Computed values

According to HSE06, a Zr atom (bonded to 1 H at 2.02 Å and 6 O at 2.15 to 2.33 Å; bonded to the added H; 1.5 Å into the orthorhombic Hf0.5Zr0.5O2 from the interface) at an O vacancy with added H (charge 0; spin moment 1 μB; 0.7 Å into the orthorhombic Hf0.5Zr0.5O2 from the interface) in a stack of (100)-oriented orthorhombic Hf0.5Zr0.5O2 on amorphous SiO2 (remark: one small model of the interface; the alloy is an ordered stand-in) has an intrinsic-atomic-orbital (IAO) charge of Zr (ground state) of 1.25 e.